DFT results

polar orthorhombic (Pca21) Hf0.5Zr0.5O2 with La on 6.25% of the cation sites and compensating vacancies on 1.56% of the O sites, (001) film at 0% biaxial strain, one quasi-random Hf15Zr15La2O63 cell, uniform polarization reversal with the polar and spacer layers swapping roles; r2SCAN+rVV10 (remark: this method missed its lab check; real films switch at far lower fields); intrinsic coercive field for forward switching, from the steepest slope of the energy path: 11.4 MV/cm; intrinsic coercive field from the maximum slope of the switching path, backward: 5.5 MV/cm